Simulation summary

Calculations on a Ga atom (neighbours O at 1.81, 1.84 and 1.87 Å; H at 1.63 Å; nearest metal Zn at 3.03 Å; 1.63 Å from the defect) at an O vacancy holding one H (charge +1; as H on metal; the missing O was bonded to 2 In and 1 Ga; nearest metals Ga at 1.8 Å, In at 2.3 Å, In at 2.7 Å, Zn at 3.2 Å and In at 3.5 Å) in amorphous InGaZnO4 with a low mass density of 4.75 g cm⁻³ with r2SCAN (remark: such values missed their lab check; a learned potential made the glass; the sign means little, as η is near 1) yield a C_Q(⁷¹Ga) of -8.2 MHz and a quadrupole asymmetry parameter η of 0.92.
With r2SCAN+rVV10, we obtain for the reaction SiH3Me → SiH2Me* + H* (opening one of the surface's Si-O bonds; SiH3Me = methylsilane) on dried non-crystalline SiO2 featuring exposed, strained Si sites and free OH groups at an areal density of 1.4 nm⁻² (1.45 nm² cell) (remark: one patch of a glass that a learned potential made; the slab has a lower form) a newly formed Si-O bond length in the product of 1.66 Å and a newly formed H-Si bond length in the product of 1.45 Å.